Crystal, Space group, Theory, Result
tetragonal BaCoNiP2, I-4m2, r2SCAN meta-GGA, Ba 5d partial density of states at the Fermi level per eV per Ba atom 0.45; Co 3d partial density of states at the Fermi level per eV per Co atom 0.91; Ni 3d partial density of states at the Fermi level per eV per Ni atom 0.63; P 3p partial density of states at the Fermi level per eV per P atom 0.43
rhombohedral Rb3Pt2O6, R-3, r2SCAN meta-GGA, Pt 5d partial density of states at the Fermi level per eV per Pt atom 0.40; O 2p partial density of states at the Fermi level per eV per O atom 0.21